Relaxed structures from a DFT study of Sn on S's site in Ge4Se3S (P-1)

They can include metastable forms and reference structures, such as a clean host or a free molecule. Learned potentials proposed many of the starting structures, and made any amorphous part.

A periodic cell (Ge32S7Se24Sn), relaxed in HSE06:
64
Lattice="-11.7588 0.0165 -0.0215 3.5389 -2.9523 -10.8487 -3.7098 -11.5476 0.0072" pbc="T T T"
Ge -11.788 -13.426 -9.563
Ge -5.888 -13.423 -9.519
Ge -9.325 -10.576 -9.474
Ge -6.95 -7.676 -9.539
Ge -1.044 -7.643 -9.467
Ge -4.543 -4.806 -9.473
Ge 1.328 -4.783 -9.455
Ge -3.409 -10.571 -9.385
Se -8.391 -13.808 -9.263
Se -0.082 -10.921 -9.259
Se -9.448 -8.042 -9.253
Se -7.063 -5.141 -9.317
Se -2.514 -13.805 -9.198
Se -5.949 -10.895 -9.191
Se -1.176 -5.115 -9.205
Se -3.533 -8.042 -9.132
S -8.879 -10.942 -7.1
S -9.932 -5.16 -7.119
S -4.167 -5.124 -7.104
Se -7.625 -2.231 -7.07
S -2.962 -10.925 -7.03
Se -6.564 -7.966 -7.036
Se -0.63 -7.962 -6.979
Se -1.762 -2.199 -7.021
Ge -8.804 -13.347 -6.767
Ge -7.545 -4.787 -6.847
Ge -2.944 -13.326 -6.687
Ge -12.328 -10.519 -6.748
Ge -6.513 -10.518 -6.726
Ge -9.875 -7.563 -6.745
Ge -4.076 -7.498 -6.67
Ge -1.754 -4.733 -6.698
Ge 0.343 -4.186 -4.417
Ge -12.581 -12.531 -4.32
Ge -3.163 -1.136 -4.176
Ge -10.205 -9.705 -4.122
Ge -4.392 -9.726 -4.138
Ge -2.029 -6.977 -4.133
Se -4.337 -12.261 -3.897
Ge -7.964 -6.764 -3.912
Ge -5.614 -3.904 -3.886
Se -10.109 -12.231 -3.815
S -2.02 -9.351 -3.781
S -7.867 -9.23 -3.788
Se -11.281 -6.62 -3.84
Se -5.453 -6.419 -3.776
S -3.178 -3.543 -3.847
Sn -8.895 -3.597 -3.699
Se -11.795 -3.599 -1.904
Se -9.444 -0.699 -1.798
Se -2.471 -6.424 -1.653
Se -3.555 -0.657 -1.662
Se -10.799 -9.364 -1.634
Se -4.907 -9.343 -1.647
Ge -2.558 -3.887 -1.517
Ge -13.323 -9.732 -1.449
Ge -7.424 -9.669 -1.431
Se -8.3 -6.567 -1.427
Se -5.825 -3.571 -1.413
Ge -0.155 -1.122 -1.443
Ge -10.865 -6.845 -1.303
Ge -4.946 -6.834 -1.279
Ge -6.031 -1.001 -1.295
Ge -8.269 -4.073 -1.091

A periodic cell (Ge32S7Se24Sn, charge -1, net moment 1 μB), relaxed in HSE06:
64
Lattice="-11.7588 0.0165 -0.0215 3.5389 -2.9523 -10.8487 -3.7098 -11.5476 0.0072" pbc="T T T"
Ge -11.774 -13.418 -9.581
Ge -6.952 -7.65 -9.566
Ge -5.877 -13.434 -9.517
Ge -9.334 -10.559 -9.474
Ge -1.06 -7.649 -9.487
Ge -4.534 -4.824 -9.477
Ge 1.352 -4.792 -9.465
Ge -3.415 -10.564 -9.401
Se -7.041 -5.135 -9.273
Se -8.373 -13.817 -9.248
Se -2.496 -13.809 -9.2
Se -5.945 -10.905 -9.194
Se -0.084 -10.916 -9.244
Se -9.459 -8.031 -9.242
Se -3.552 -8.042 -9.153
Se -1.154 -5.125 -9.216
S -8.869 -10.93 -7.1
Se -6.555 -7.971 -7.056
S -9.95 -5.144 -7.12
S -4.119 -5.142 -7.1
Se -7.615 -2.198 -7.084
S -2.967 -10.931 -7.039
Se -0.647 -7.962 -6.99
Se -1.74 -2.213 -7.021
Ge -8.802 -13.337 -6.755
Ge -2.927 -13.33 -6.683
Ge -12.342 -10.522 -6.718
Ge -6.504 -10.509 -6.726
Ge -9.894 -7.547 -6.736
Ge -4.061 -7.512 -6.679
Ge -7.583 -4.733 -6.733
Ge -1.709 -4.748 -6.686
Ge -12.591 -12.576 -4.29
Ge 0.328 -4.123 -4.304
Ge -10.191 -9.73 -4.111
Ge -4.385 -9.74 -4.129
Ge -2.054 -6.96 -4.108
Ge -3.132 -1.154 -4.146
Ge -7.989 -6.768 -3.969
Ge -5.614 -3.892 -3.974
Se -4.304 -12.271 -3.87
Sn -8.813 -3.685 -3.876
Se -10.105 -12.244 -3.822
S -7.862 -9.288 -3.777
S -2.023 -9.34 -3.767
Se -11.318 -6.594 -3.836
Se -5.484 -6.414 -3.805
S -3.132 -3.533 -3.801
Se -11.839 -3.606 -1.818
Se -9.412 -0.686 -1.778
Se -10.791 -9.37 -1.629
Se -4.914 -9.335 -1.647
Se -2.509 -6.414 -1.637
Se -3.528 -0.673 -1.64
Se -8.333 -6.542 -1.471
Ge -2.598 -3.861 -1.468
Se -5.875 -3.586 -1.473
Ge -13.311 -9.732 -1.431
Ge -7.429 -9.684 -1.437
Ge -0.122 -1.123 -1.402
Ge -10.871 -6.851 -1.315
Ge -4.984 -6.817 -1.309
Ge -6.013 -1.039 -1.304
Ge -8.363 -4.009 -1.224

A periodic cell (Ge32S7Se24Sn, charge -2), relaxed in HSE06:
64
Lattice="-11.7588 0.0165 -0.0215 3.5389 -2.9523 -10.8487 -3.7098 -11.5476 0.0072" pbc="T T T"
Ge -6.96 -7.577 -9.681
Ge -4.563 -4.831 -9.561
Ge -5.876 -13.466 -9.514
Ge -11.726 -13.446 -9.55
Ge -9.335 -10.507 -9.493
Ge -1.029 -7.701 -9.501
Ge -3.393 -10.601 -9.422
Se -7.016 -5.124 -9.351
Ge 1.434 -4.838 -9.414
Se -0.072 -10.923 -9.262
Se -1.093 -5.176 -9.284
Se -8.37 -13.812 -9.243
Se -2.457 -13.839 -9.225
Se -5.919 -10.944 -9.222
Se -3.531 -8.085 -9.203
Se -9.478 -7.986 -9.245
S -4.041 -5.191 -7.169
S -2.952 -10.971 -7.058
S -8.844 -10.89 -7.123
Se -6.524 -7.971 -7.139
S -10.022 -5.118 -7.063
Se -0.658 -7.999 -6.997
Se -1.707 -2.268 -7.037
Se -7.622 -2.107 -7.045
Ge -8.819 -13.295 -6.762
Ge -6.472 -10.471 -6.77
Ge -1.655 -4.825 -6.764
Ge -12.329 -10.569 -6.721
Ge -9.907 -7.509 -6.737
Ge -4.039 -7.545 -6.74
Ge 0.814 -1.832 -6.73
Ge -7.727 -4.568 -6.232
Ge -12.652 -12.505 -4.232
Ge 0.214 -4.075 -4.212
Ge -3.094 -1.156 -4.161
Ge -4.365 -9.782 -4.135
Ge -10.205 -9.744 -4.121
Ge -2.061 -6.953 -4.11
Ge -7.978 -6.835 -4.025
Ge -5.562 -3.906 -4.035
Sn -8.924 -3.614 -3.941
Se -4.276 -12.306 -3.821
Se -10.126 -12.248 -3.837
S -7.861 -9.303 -3.79
Se -11.335 -6.571 -3.842
Se -5.476 -6.441 -3.813
S -3.145 -3.538 -3.781
S -2.021 -9.327 -3.737
Se -4.912 -9.352 -1.658
Se -11.901 -3.626 -1.73
Se -9.391 -0.65 -1.732
Se -3.518 -0.68 -1.661
Se -10.779 -9.377 -1.639
Se -2.527 -6.405 -1.633
Se -8.342 -6.521 -1.537
Se -5.924 -3.594 -1.546
Ge -13.302 -9.702 -1.395
Ge -7.419 -9.7 -1.439
Ge -2.663 -3.858 -1.421
Ge -10.861 -6.855 -1.332
Ge -4.997 -6.831 -1.319
Ge -8.431 -3.97 -1.322
Ge -6.008 -1.06 -1.318
Ge -0.089 -1.143 -1.284

A periodic cell (Ge32S7Se24Sn), relaxed in HSE06:
64
Lattice="-11.7588 0.0165 -0.0215 3.5389 -2.9523 -10.8487 -3.7098 -11.5476 0.0072" pbc="T T T"
Ge -11.777 -13.425 -9.562
Ge -6.956 -7.649 -9.562
Ge -5.881 -13.432 -9.517
Ge -9.331 -10.569 -9.469
Ge -1.068 -7.672 -9.498
Ge -4.531 -4.805 -9.464
Ge 1.35 -4.805 -9.464
Ge -3.427 -10.576 -9.414
Se -9.457 -8.036 -9.262
Se -7.043 -5.132 -9.286
Se -8.378 -13.809 -9.243
Se -2.505 -13.821 -9.217
Se -5.954 -10.905 -9.209
Se -0.085 -10.922 -9.202
Se -3.565 -8.046 -9.184
Se -1.16 -5.143 -9.227
S -8.874 -10.928 -7.101
S -2.992 -10.943 -7.053
Se -6.561 -7.971 -7.055
S -9.947 -5.166 -7.121
S -4.117 -5.144 -7.098
Se -7.622 -2.222 -7.064
Se -0.65 -8.002 -6.995
Se -1.751 -2.22 -7.024
Ge -8.812 -13.337 -6.751
Ge -9.886 -7.572 -6.761
Ge -7.571 -4.763 -6.766
Ge -2.939 -13.355 -6.712
Ge -0.618 -10.555 -6.7
Ge -6.506 -10.515 -6.738
Ge -4.056 -7.526 -6.701
Ge -1.712 -4.759 -6.714
Ge 0.285 -4.124 -4.279
Ge -12.545 -12.564 -4.162
Ge -3.104 -1.156 -4.156
Ge -10.2 -9.683 -4.117
Ge -4.377 -9.747 -4.126
Ge -2.076 -6.97 -4.112
Ge -7.943 -6.844 -4.079
Ge -5.558 -3.896 -4.031
Se -4.285 -12.276 -3.859
Sn -8.833 -3.729 -3.924
Se -10.105 -12.206 -3.816
S -2.014 -9.352 -3.757
S -7.852 -9.29 -3.784
Se -11.339 -6.578 -3.847
Se -5.455 -6.429 -3.83
S -3.114 -3.542 -3.795
Se -11.84 -3.611 -1.799
Se -9.4 -0.669 -1.715
Se -3.524 -0.657 -1.65
Se -10.778 -9.341 -1.632
Se -4.907 -9.335 -1.645
Se -8.357 -6.468 -1.572
Se -2.516 -6.436 -1.633
Ge -2.603 -3.885 -1.454
Se -5.882 -3.565 -1.519
Ge -13.295 -9.695 -1.413
Ge -7.414 -9.672 -1.425
Ge -0.133 -1.121 -1.387
Ge -10.875 -6.815 -1.327
Ge -4.997 -6.817 -1.324
Ge -5.999 -1.026 -1.285
Ge -8.356 -3.95 -1.195

A periodic cell (Ge32S7Se24Sn, charge +4), relaxed in DD-RSH-CAM:
64
Lattice="-11.7588 0.0165 -0.0215 3.5389 -2.9523 -10.8487 -3.7098 -11.5476 0.0072" pbc="T T T"
Ge -11.802 -13.392 -9.648
Ge -5.996 -13.357 -9.641
Ge -3.513 -10.598 -9.577
Ge -6.931 -7.687 -9.497
Ge -0.989 -7.69 -9.52
Ge -9.296 -10.571 -9.432
Ge 1.387 -4.839 -9.431
Ge -4.462 -4.74 -9.409
Se -2.544 -13.827 -9.346
Se -6.971 -5.145 -9.324
Se -6.023 -10.852 -9.212
Se -0.085 -10.904 -9.232
Se -3.518 -8.058 -9.224
Se -9.434 -8.023 -9.218
Se -1.119 -5.157 -9.202
Se -8.441 -13.775 -9.146
Ge -3.145 -13.209 -7.058
S -3.031 -10.914 -7.143
S -9.835 -5.121 -7.084
Se -7.64 -2.308 -7.102
Se -1.805 -2.217 -7.069
S -8.904 -10.843 -7.03
Se -0.672 -8.051 -6.999
Se -6.562 -7.943 -6.982
S -4.075 -5.113 -7.024
Ge -7.397 -4.878 -6.865
Ge -0.603 -10.587 -6.778
Ge -1.693 -4.782 -6.76
Ge -6.511 -10.502 -6.693
Ge -9.907 -7.585 -6.683
Ge -8.849 -13.218 -6.591
Ge -4.065 -7.5 -6.609
Sn -9.657 -2.873 -5.238
Ge -7.841 -6.911 -4.157
Ge -4.315 -9.822 -4.094
Ge -10.154 -9.565 -4.089
Ge -2.023 -7.113 -4.084
Ge -5.342 -4.064 -4.148
Ge -3.052 -1.254 -4.123
Ge -12.717 -11.947 -3.961
Ge -0.327 -4.08 -4.03
Se -5.324 -6.559 -3.855
Se -4.278 -12.337 -3.819
Se -10.252 -12.096 -3.847
S -7.783 -9.31 -3.803
Se -11.365 -6.448 -3.834
S -1.868 -9.586 -3.659
S -2.886 -3.696 -3.694
Se -5.834 -3.598 -1.656
Se -3.569 -0.696 -1.682
Se -4.855 -9.419 -1.617
Se -10.712 -9.306 -1.569
Se -2.416 -6.613 -1.579
Se -8.339 -6.481 -1.638
Se -11.746 -3.608 -1.604
Se -9.412 -0.747 -1.547
Ge -7.396 -9.697 -1.43
Ge -4.933 -6.897 -1.314
Ge -10.844 -6.766 -1.271
Ge -6.051 -1.076 -1.347
Ge -0.19 -1.092 -1.302
Ge -13.19 -9.744 -1.205
Ge -2.495 -4.079 -1.209
Ge -8.124 -4.173 -0.653

A periodic cell (Ge32S7Se24Sn, charge +3, net moment 1 μB), relaxed in DD-RSH-CAM:
64
Lattice="-11.7588 0.0165 -0.0215 3.5389 -2.9523 -10.8487 -3.7098 -11.5476 0.0072" pbc="T T T"
Ge -11.764 -13.425 -9.601
Ge -5.974 -13.359 -9.637
Ge -3.501 -10.596 -9.561
Ge -6.944 -7.681 -9.497
Ge -0.986 -7.681 -9.54
Ge -9.29 -10.58 -9.445
Ge 1.394 -4.855 -9.437
Ge -4.479 -4.744 -9.42
Se -2.517 -13.84 -9.315
Se -6.985 -5.141 -9.327
Se -8.422 -13.78 -9.16
Se -6.011 -10.853 -9.215
Se -0.07 -10.92 -9.249
Se -3.512 -8.059 -9.189
Se -9.436 -8.038 -9.219
Se -1.118 -5.157 -9.219
S -3.008 -10.927 -7.128
S -9.823 -5.153 -7.094
Se -7.64 -2.323 -7.071
Se -1.782 -2.212 -7.067
Ge -3.111 -13.23 -7.02
S -8.896 -10.874 -7.038
Se -0.66 -8.043 -7.017
Se -6.572 -7.949 -6.98
S -4.086 -5.097 -7.035
Ge -7.408 -4.887 -6.853
Ge -12.337 -10.56 -6.801
Ge -1.699 -4.777 -6.754
Ge -6.507 -10.511 -6.689
Ge -9.889 -7.59 -6.692
Ge -8.847 -13.254 -6.602
Ge -4.087 -7.466 -6.559
Sn -9.723 -2.868 -5.086
Ge -4.335 -9.781 -4.084
Ge -10.142 -9.646 -4.108
Ge -2.024 -7.05 -4.087
Ge -7.852 -6.901 -4.148
Ge -0.247 -4.225 -4.095
Ge -5.445 -3.979 -4.074
Ge -3.09 -1.205 -4.12
Ge -12.613 -11.98 -4.033
Se -5.339 -6.515 -3.857
Se -4.273 -12.326 -3.845
Se -10.155 -12.191 -3.838
S -7.783 -9.299 -3.797
Se -11.286 -6.567 -3.842
S -1.945 -9.441 -3.674
S -3.065 -3.609 -3.727
Se -11.779 -3.634 -1.661
Se -3.55 -0.666 -1.657
Se -10.721 -9.36 -1.592
Se -4.87 -9.405 -1.61
Se -8.324 -6.484 -1.62
Se -2.431 -6.518 -1.599
Se -5.86 -3.608 -1.562
Se -9.395 -0.733 -1.608
Ge -7.402 -9.674 -1.417
Ge -13.222 -9.735 -1.271
Ge -4.931 -6.877 -1.325
Ge -10.822 -6.819 -1.284
Ge -2.551 -3.993 -1.302
Ge -6.029 -1.077 -1.313
Ge -0.16 -1.115 -1.349
Ge -8.151 -4.178 -0.593

A periodic cell (Ge32S7Se24Sn, charge +2), relaxed in DD-RSH-CAM:
64
Lattice="-11.7588 0.0165 -0.0215 3.5389 -2.9523 -10.8487 -3.7098 -11.5476 0.0072" pbc="T T T"
Ge -7.029 -7.564 -9.612
Ge 1.214 -4.696 -9.582
Ge -11.8 -13.425 -9.504
Ge -5.929 -13.387 -9.539
Ge -9.308 -10.606 -9.475
Ge -1.016 -7.625 -9.549
Ge -3.423 -10.616 -9.425
Ge -4.63 -4.713 -9.352
Se -9.475 -8.037 -9.331
Se -2.564 -13.763 -9.194
Se -8.437 -13.74 -9.203
Se -0.076 -10.911 -9.194
Se -5.959 -10.849 -9.233
Se -7.15 -5.068 -9.237
Se -1.244 -5.101 -9.186
Se -3.502 -8.053 -9.123
S -8.891 -10.908 -7.085
S -3 -10.906 -7.057
S -9.899 -5.265 -7.133
Se -6.604 -7.973 -7.017
Se -0.639 -8.001 -7.037
S -4.35 -5.001 -6.97
Se -7.673 -2.229 -6.974
Se -1.816 -2.151 -7.009
Ge -9.883 -7.717 -6.827
Ge -7.505 -4.752 -6.756
Ge -8.846 -13.306 -6.687
Ge -3.006 -13.318 -6.68
Ge -6.507 -10.552 -6.729
Ge -12.373 -10.538 -6.717
Ge -1.86 -4.676 -6.679
Ge -4.201 -7.335 -6.38
Ge 0.577 -4.534 -5.187
Ge -7.758 -7.115 -4.633
Ge -4.345 -9.795 -4.112
Ge -10.223 -9.747 -4.142
Ge -2.099 -7.035 -4.147
Ge -5.434 -3.936 -4.08
Ge -3.078 -1.136 -4.145
Se -11.373 -6.725 -4.015
S -7.821 -9.406 -3.874
Se -5.341 -6.513 -3.898
S -3.033 -3.565 -3.852
Ge -8.913 -1.065 -3.943
Se -4.271 -12.309 -3.816
S -1.982 -9.401 -3.759
Se -10.162 -12.289 -3.748
Sn -9.356 -3.793 -3.364
Se -8.472 -6.079 -2.016
Se -11.566 -3.559 -1.691
Se -4.857 -9.376 -1.634
Se -10.728 -9.273 -1.648
Se -2.445 -6.448 -1.644
Se -3.521 -0.615 -1.616
Ge -7.391 -9.618 -1.479
Ge -10.886 -6.713 -1.463
Ge -2.442 -3.919 -1.527
Se -5.743 -3.572 -1.507
Se -9.416 -0.552 -1.512
Ge -13.264 -9.576 -1.383
Ge -4.93 -6.865 -1.326
Ge -0.121 -1.075 -1.302
Ge -5.981 -1.04 -1.233
Ge -8.019 -4.043 -0.442

A periodic cell (Ge32S7Se24Sn, charge +1, net moment 1 μB), relaxed in DD-RSH-CAM:
64
Lattice="-11.7588 0.0165 -0.0215 3.5389 -2.9523 -10.8487 -3.7098 -11.5476 0.0072" pbc="T T T"
Ge -6.973 -7.654 -9.557
Ge -11.785 -13.447 -9.496
Ge -5.93 -13.402 -9.541
Ge -9.323 -10.609 -9.459
Ge -1.056 -7.63 -9.509
Ge 1.277 -4.762 -9.481
Ge -3.444 -10.565 -9.422
Ge -4.601 -4.763 -9.442
Se -9.459 -8.06 -9.28
Se -7.122 -5.121 -9.284
Se -8.432 -13.772 -9.23
Se -2.538 -13.811 -9.171
Se -5.979 -10.87 -9.206
Se -0.082 -10.937 -9.175
Se -3.555 -8.011 -9.173
Se -1.202 -5.105 -9.141
S -8.891 -10.923 -7.075
S -3.022 -10.898 -7.051
S -9.835 -5.292 -7.096
S -4.328 -5.062 -7.054
Se -6.606 -7.961 -7.026
Se -0.65 -8.003 -7.009
Se -7.64 -2.27 -6.989
Se -1.813 -2.156 -7.01
Ge -9.868 -7.743 -6.76
Ge -7.381 -4.813 -6.777
Ge -8.829 -13.332 -6.713
Ge -3.014 -13.304 -6.681
Ge -6.518 -10.52 -6.713
Ge -0.642 -10.548 -6.678
Ge -4.147 -7.428 -6.631
Ge -1.83 -4.68 -6.633
Ge 0.634 -4.498 -5.187
Ge -2.064 -6.958 -4.156
Ge -3.093 -1.132 -4.188
Ge -12.704 -12.46 -4.059
Ge -10.233 -9.713 -4.132
Ge -4.413 -9.714 -4.11
Ge -7.884 -6.892 -4.115
Ge -5.439 -3.953 -4.076
Se -11.286 -6.684 -3.97
S -3.029 -3.569 -3.904
Se -10.214 -12.256 -3.79
Se -4.3 -12.24 -3.825
S -7.858 -9.31 -3.793
S -2.038 -9.323 -3.764
Se -5.359 -6.494 -3.834
Sn -9.269 -3.58 -3.495
Se -11.562 -3.524 -1.827
Se -3.549 -0.674 -1.665
Se -10.803 -9.299 -1.637
Se -4.902 -9.338 -1.612
Se -8.275 -6.551 -1.584
Se -2.413 -6.406 -1.65
Ge -2.385 -3.875 -1.588
Se -9.467 -0.511 -1.604
Se -5.759 -3.591 -1.546
Ge -7.426 -9.679 -1.413
Ge -13.342 -9.543 -1.397
Ge -10.825 -6.761 -1.393
Ge -4.92 -6.81 -1.302
Ge -6.016 -1.051 -1.287
Ge -0.154 -1.083 -1.322
Ge -8.155 -4.114 -0.902

A periodic cell (Ge32S7Se24Sn), relaxed in DD-RSH-CAM:
64
Lattice="-11.7588 0.0165 -0.0215 3.5389 -2.9523 -10.8487 -3.7098 -11.5476 0.0072" pbc="T T T"
Ge -11.79 -13.427 -9.574
Ge -5.89 -13.423 -9.53
Ge -9.323 -10.58 -9.478
Ge -6.951 -7.677 -9.549
Ge -1.043 -7.643 -9.476
Ge -4.543 -4.809 -9.476
Ge 1.332 -4.786 -9.46
Ge -3.406 -10.573 -9.39
Se -8.396 -13.809 -9.266
Se -0.084 -10.92 -9.262
Se -9.451 -8.043 -9.253
Se -7.066 -5.14 -9.322
Se -2.517 -13.805 -9.197
Se -5.95 -10.893 -9.191
Se -1.177 -5.113 -9.206
Se -3.534 -8.04 -9.129
S -8.881 -10.942 -7.095
S -9.932 -5.159 -7.116
S -4.171 -5.121 -7.099
Se -7.628 -2.227 -7.072
S -2.962 -10.922 -7.027
Se -6.568 -7.962 -7.036
Se -0.633 -7.957 -6.978
Se -1.766 -2.195 -7.022
Ge -8.803 -13.348 -6.758
Ge -7.543 -4.787 -6.84
Ge -2.944 -13.322 -6.675
Ge -12.327 -10.519 -6.738
Ge -6.514 -10.519 -6.717
Ge -9.875 -7.562 -6.733
Ge -4.078 -7.494 -6.657
Ge -1.756 -4.732 -6.686
Ge 0.344 -4.186 -4.428
Ge -12.583 -12.532 -4.332
Ge -3.165 -1.138 -4.188
Ge -10.203 -9.704 -4.132
Ge -4.393 -9.727 -4.149
Ge -2.031 -6.98 -4.146
Se -4.335 -12.265 -3.898
Ge -7.967 -6.762 -3.921
Ge -5.615 -3.901 -3.893
S -3.177 -3.545 -3.85
Se -10.108 -12.232 -3.815
S -2.02 -9.354 -3.785
S -7.865 -9.23 -3.792
Se -11.281 -6.623 -3.84
Se -5.452 -6.419 -3.779
Sn -8.876 -3.613 -3.707
Se -11.794 -3.602 -1.906
Se -9.441 -0.7 -1.8
Se -2.468 -6.424 -1.656
Se -3.551 -0.658 -1.664
Se -10.799 -9.364 -1.634
Se -4.907 -9.342 -1.648
Ge -2.559 -3.883 -1.513
Ge -13.326 -9.73 -1.445
Ge -7.427 -9.668 -1.427
Se -8.295 -6.57 -1.425
Se -5.819 -3.569 -1.409
Ge -0.154 -1.124 -1.434
Ge -10.863 -6.842 -1.29
Ge -4.945 -6.832 -1.268
Ge -6.03 -1 -1.283
Ge -8.268 -4.071 -1.07

A periodic cell (Ge32S7Se24Sn, charge -1, net moment 1 μB), relaxed in DD-RSH-CAM:
64
Lattice="-11.7588 0.0165 -0.0215 3.5389 -2.9523 -10.8487 -3.7098 -11.5476 0.0072" pbc="T T T"
Ge -11.775 -13.419 -9.593
Ge -6.953 -7.651 -9.578
Ge -5.879 -13.436 -9.528
Ge -9.331 -10.562 -9.478
Ge -1.06 -7.65 -9.497
Ge -4.531 -4.826 -9.481
Ge 1.355 -4.795 -9.47
Ge -3.412 -10.566 -9.406
Se -7.042 -5.134 -9.28
Se -8.378 -13.817 -9.249
Se -2.499 -13.809 -9.2
Se -5.946 -10.905 -9.194
Se -0.086 -10.915 -9.248
Se -9.462 -8.032 -9.241
Se -3.554 -8.041 -9.151
Se -1.155 -5.123 -9.219
S -8.87 -10.93 -7.095
Se -6.559 -7.966 -7.058
S -9.95 -5.143 -7.118
S -4.121 -5.14 -7.097
Se -7.618 -2.194 -7.086
S -2.968 -10.929 -7.036
Se -0.651 -7.957 -6.988
Se -1.744 -2.209 -7.02
Ge -8.801 -13.337 -6.745
Ge -2.927 -13.328 -6.673
Ge -12.342 -10.521 -6.71
Ge -6.505 -10.508 -6.718
Ge -9.894 -7.545 -6.725
Ge -4.063 -7.509 -6.667
Ge -7.581 -4.733 -6.727
Ge -1.709 -4.748 -6.676
Ge -12.593 -12.573 -4.301
Ge 0.323 -4.125 -4.313
Ge -3.132 -1.156 -4.158
Ge -10.188 -9.728 -4.121
Ge -4.386 -9.742 -4.139
Ge -2.056 -6.963 -4.12
Ge -7.99 -6.767 -3.978
Ge -5.615 -3.891 -3.982
Se -4.301 -12.276 -3.871
Sn -8.803 -3.695 -3.877
Se -10.103 -12.245 -3.823
S -7.858 -9.287 -3.78
S -2.024 -9.343 -3.771
Se -11.317 -6.597 -3.837
Se -5.482 -6.415 -3.807
S -3.133 -3.536 -3.805
Se -11.837 -3.609 -1.818
Se -9.409 -0.687 -1.78
Se -10.789 -9.371 -1.629
Se -4.913 -9.336 -1.647
Se -2.505 -6.413 -1.64
Se -3.524 -0.675 -1.642
Se -8.328 -6.545 -1.469
Ge -2.601 -3.857 -1.464
Se -5.87 -3.586 -1.47
Ge -13.314 -9.728 -1.426
Ge -7.431 -9.683 -1.433
Ge -0.121 -1.124 -1.391
Ge -10.87 -6.848 -1.303
Ge -4.983 -6.816 -1.299
Ge -6.011 -1.037 -1.291
Ge -8.362 -4.008 -1.202

A periodic cell (Ge32S7Se24Sn, charge -2), relaxed in DD-RSH-CAM:
64
Lattice="-11.7588 0.0165 -0.0215 3.5389 -2.9523 -10.8487 -3.7098 -11.5476 0.0072" pbc="T T T"
Ge -6.963 -7.579 -9.692
Ge -11.729 -13.445 -9.564
Ge -4.558 -4.832 -9.564
Ge -5.877 -13.468 -9.524
Ge -9.333 -10.51 -9.497
Ge -1.029 -7.704 -9.51
Ge -3.389 -10.604 -9.426
Se -7.019 -5.121 -9.35
Ge 1.435 -4.841 -9.42
Se -0.075 -10.922 -9.267
Se -1.094 -5.175 -9.288
Se -8.374 -13.812 -9.243
Se -2.461 -13.839 -9.228
Se -5.92 -10.944 -9.222
Se -3.534 -8.085 -9.2
Se -9.483 -7.986 -9.244
S -4.042 -5.188 -7.166
S -2.952 -10.97 -7.055
S -8.845 -10.888 -7.118
Se -6.527 -7.967 -7.141
S -10.018 -5.117 -7.064
Se -0.663 -7.996 -6.994
Se -1.71 -2.266 -7.036
Se -7.623 -2.105 -7.049
Ge -8.818 -13.294 -6.75
Ge -6.473 -10.47 -6.762
Ge -1.654 -4.825 -6.755
Ge -12.328 -10.57 -6.712
Ge -9.908 -7.507 -6.726
Ge -4.039 -7.542 -6.729
Ge 0.814 -1.83 -6.721
Ge -7.716 -4.573 -6.246
Ge -12.654 -12.498 -4.24
Ge 0.204 -4.078 -4.217
Ge -3.095 -1.158 -4.174
Ge -4.365 -9.784 -4.145
Ge -10.202 -9.741 -4.131
Ge -2.065 -6.956 -4.121
Ge -7.979 -6.831 -4.036
Ge -5.565 -3.906 -4.046
Sn -8.92 -3.621 -3.932
Se -4.273 -12.312 -3.822
Se -10.124 -12.249 -3.839
S -7.858 -9.301 -3.794
Se -11.335 -6.576 -3.844
Se -5.474 -6.443 -3.815
S -3.146 -3.54 -3.785
S -2.021 -9.33 -3.74
Se -4.911 -9.353 -1.66
Se -11.902 -3.629 -1.727
Se -3.514 -0.681 -1.664
Se -9.387 -0.649 -1.732
Se -10.777 -9.377 -1.638
Se -2.523 -6.403 -1.634
Se -8.337 -6.524 -1.535
Se -5.921 -3.595 -1.543
Ge -13.305 -9.697 -1.389
Ge -7.422 -9.698 -1.435
Ge -2.67 -3.854 -1.415
Ge -10.859 -6.853 -1.32
Ge -4.995 -6.83 -1.309
Ge -8.428 -3.971 -1.293
Ge -6.006 -1.059 -1.305
Ge -0.087 -1.144 -1.271

A periodic cell (Ge32S7Se24Sn, net moment 2 μB), relaxed in DD-RSH-CAM:
64
Lattice="-11.7588 0.0165 -0.0215 3.5389 -2.9523 -10.8487 -3.7098 -11.5476 0.0072" pbc="T T T"
Ge -11.779 -13.427 -9.575
Ge -6.956 -7.65 -9.574
Ge -5.883 -13.433 -9.527
Ge -9.328 -10.572 -9.474
Ge -1.068 -7.674 -9.506
Ge -4.529 -4.808 -9.47
Ge 1.354 -4.809 -9.468
Ge -3.423 -10.579 -9.417
Se -9.46 -8.036 -9.264
Se -7.044 -5.131 -9.293
Se -8.382 -13.81 -9.243
Se -2.508 -13.821 -9.217
Se -5.955 -10.904 -9.208
Se -0.086 -10.922 -9.206
Se -3.567 -8.047 -9.181
Se -1.16 -5.142 -9.229
S -8.876 -10.928 -7.097
Se -6.564 -7.967 -7.056
S -9.946 -5.166 -7.117
S -4.118 -5.142 -7.095
Se -7.624 -2.218 -7.068
S -2.993 -10.941 -7.049
Se -0.654 -7.996 -6.992
Se -1.755 -2.217 -7.024
Ge -9.886 -7.571 -6.751
Ge -7.57 -4.762 -6.759
Ge -2.938 -13.354 -6.701
Ge -8.812 -13.337 -6.739
Ge -12.377 -10.537 -6.713
Ge -6.507 -10.515 -6.729
Ge -4.057 -7.523 -6.689
Ge -1.712 -4.759 -6.705
Ge 0.286 -4.125 -4.288
Ge -12.551 -12.555 -4.18
Ge -3.105 -1.157 -4.167
Ge -10.198 -9.684 -4.126
Ge -4.379 -9.748 -4.136
Ge -2.079 -6.972 -4.122
Ge -7.945 -6.842 -4.088
Ge -5.56 -3.895 -4.04
Se -4.283 -12.279 -3.859
Sn -8.817 -3.73 -3.923
Se -10.105 -12.208 -3.817
S -2.016 -9.352 -3.761
S -7.85 -9.291 -3.788
Se -11.34 -6.581 -3.847
Se -5.453 -6.43 -3.831
S -3.114 -3.544 -3.799
Se -11.838 -3.612 -1.801
Se -9.397 -0.67 -1.718
Se -3.52 -0.658 -1.651
Se -10.777 -9.342 -1.632
Se -4.906 -9.335 -1.645
Se -8.353 -6.475 -1.569
Se -2.513 -6.434 -1.633
Ge -2.606 -3.881 -1.451
Se -5.878 -3.566 -1.516
Ge -13.298 -9.694 -1.408
Ge -7.417 -9.67 -1.422
Ge -0.131 -1.121 -1.376
Ge -10.873 -6.813 -1.316
Ge -4.997 -6.816 -1.313
Ge -5.998 -1.025 -1.274
Ge -8.357 -3.953 -1.177
